Simulation summary

rutile O$_{2}$Sn in P4$_{2}$/mnm, no. 136, complex formed by a Ga substitutional on Sn and an In substitutional on Sn, charge -1, spin 1/2, about Cs symmetry, nucleus: Sn with 6 O at 2.01 to 2.16 Å, 2.16 Å from the atom with the most spin / r²SCAN on HSE06 geometries (remark: the isotropic part lacks core polarization) / isotropic ¹¹⁹Sn hyperfine coupling constant A$_{iso}$: 148 MHz / axial component b of the tin-119 hyperfine tensor (A∥ = A$_{iso}$ + 2b): 6.60 MHz